the aqueous oxidation of the Si-Ge bond of Si(OH)2F-GeH3 (a cluster model of SiGe) by HO2⁻, 3 further explicit waters, etchant at 1 mol/L, multistep oxidation / r2SCAN-D4/SMD//B3LYP-D4 (remark: this method missed its lab check; the vibrations don't confirm a saddle; ωB97M-V's barriers for Ge and SiGe are far above those from measured etch rates) / Gibbs energy barrier at 25 °C (largest rise from the reactants or any minimum reached first) 29.8 kJ/mol / log10 of the Eyring rate per bond in s⁻¹ (25 °C, 1 mol/L of etchant) 7.6
reaction 1/2 [ScCl3]2(g) + 5/4 Si2H6(g) → ScSi(s) + 3/2 SiCl2(g) + 15/4 H2(g) / ωB97M-V with measured sublimation enthalpies and rev-vdW-DF2's formation energy of the solid (remark: this method missed its lab check) / reaction enthalpy at 298 K 2.75 eV
TiI4 at Al-terminated TiAl(110) (γ phase) precovered by 8.8 H per nm², slab area 1.37 × 10⁻¹⁴ cm² per cell / RPBE//rev-vdW-DF2 (remark: the same calculation in rev-vdW-DF2 missed its lab check on clean surfaces; may include the slab's own magnetism; it binds differently on the clean surface) / change in adsorption energy from the clean surface (positive if weaker) -1.36 eV
(101) surface of α-cristobalite SiO2 with 4.9 Q³ silanols/nm², band of the rock of CH3 bonded to Si (mixed with the antisymmetric Si-C stretch of CH3 bonded to Si; the 2nd highest in wavenumber of 3 such; 2 modes per cell) at the reacting site before the step O-SiMe3* + SiCl4 → O-SiCl3* + SiMe3Cl (earlier: SiMe3(NMe2) binds at O-H and loses NMe2 as HNMe2), computational cell 1.6 nm² in area / rev-vdW-DF2 (remark: not checked against measurements) / infrared intensity (per cell, field normal to the surface) 0.3 km/mol